DFT results

At the DFT (r2SCAN) level, Ir on Ti's site at the top of the slip by 1/3[-12-10] on (10-10) in Ti (P63/mmc) (remark: this method probably overstates the magnetism) shows a magnetic moment of Ir (on the site nearest the fault plane) of 0.02 μB and a magnetic moment of Ir (far from the fault) of 0.01 μB.